First-principles data

Calculations on a vacancy of Si next to interstitial F in diamond cubic Si (Fd-3m) (charge +1, Cs symmetry, local vibrational mode: the only one, mainly a stretch of Si-F) with r²SCAN (remark: the structure may be metastable in r2SCAN) yield a change in harmonic wavenumber when one silicon-28 atom 1.65 Å from the defect's fluorine is replaced by silicon-30 of -10.6 cm⁻¹.
Calculations on the O_i defect in alpha-quartz silicon(IV) oxide (charge -2, C1 symmetry, local vibrational mode: the only one, mainly a stretch of Si-O, in a phonon gap) with r²SCAN (remark: its lab check passed, but had no case like this; may lie within the host's longitudinal optical band) yield a change in harmonic wavenumber when one silicon-28 atom 1.67 Å from the defect's oxygen is replaced by silicon-30 of -8.3 cm⁻¹.
With r²SCAN, we obtain for the O_C–O_C center in 4H-carborundum (4H polytype, charge 0, C1 symmetry, local vibrational mode: the highest of 2, mainly a stretch of Si-O) (remark: may lie within the host's longitudinal optical band) a Δω_harm (¹⁶O → ¹⁸O at both defect O atoms) of -13.0 cm⁻¹ and an isotope shift of the harmonic wavenumber (¹³C in place of ¹²C at a nearby C) of -20.0 cm-1.
Calculations on the Nb_Hf–C_O center in monoclinic hafnium(IV) oxide (#14) (charge +3, at a 3-fold site of O, C1 symmetry, local vibrational mode: the only one) with r²SCAN (remark: its lab check passed, but had no case like this; the structure may be metastable in r2SCAN) yield a ¹²C→¹³C isotope shift of the harmonic frequency for the defect's C atom of -28.7 cm⁻¹.
With r²SCAN, we obtain for Ge on In's site next to N on O's site in bixbyite In2O3 (Ia-3) (charge 0, C1 symmetry, local vibrational mode: the only one) (remark: its lab check passed, but had no case like this) a change in harmonic vibrational frequency on ¹⁵N labelling of the ¹⁴N atom of the defect of -18.7 cm⁻¹.
Calculations on the H_i defect in monoclinic zirconium(IV) oxide (charge -1, C1 symmetry, local vibrational mode: the 2nd highest of 3) with r²SCAN yield a H→D isotope shift of the defect's harmonic vibrational frequency of -378.8 cm⁻¹ and a H/D wavenumber ratio in the harmonic approximation on deuteration of the defect of 1.392.
Calculations on the H_i–Va_Zr center in ordered Hf0.5Zr0.5O2 (#7) (polar orthorhombic phase, Hf and Zr in alternate (001) planes, charge -1, C1 symmetry, local vibrational mode: the 2nd highest of 3, a bend or wag of H across its bond to O) with r²SCAN yield a ¹⁶O → ¹⁸O isotope shift of the harmonic frequency for an O atom 0.98 Å from the defect H atom of -3.7 cm⁻¹.
With r²SCAN, we obtain for the C_i defect in β-trisilicon tetranitride (#176) (charge +4, Cs symmetry, local vibrational mode: the 2nd highest of 2) a ¹²C→¹³C isotope shift of the harmonic frequency for the defect's C atom of -37.2 cm⁻¹.
With r²SCAN, we obtain for the Si_Ga–Li_Ga center in wurtzite gallium mononitride (charge -1, Cs symmetry, local vibrational mode: the 3rd highest of 5 found about its light atoms) (remark: further local modes may be missing; may lie within the host's longitudinal optical band) a ²⁸Si→³⁰Si isotope shift of the harmonic frequency for the defect's Si atom of -4.7 cm⁻¹.
Calculations on F on O's site next to interstitial H in beta-Ga2O3 (C2/m) (charge 0, at a 3-fold site of O, C1 symmetry, local vibrational mode: the highest of 3, mainly a stretch of Ga-H) with r²SCAN (remark: rough, as the stretch pulls hard on its neighbours) yield a H→D isotope shift of the defect's harmonic vibrational frequency of -523.3 cm⁻¹ and a H/D wavenumber ratio in the harmonic approximation on deuteration of the defect of 1.401.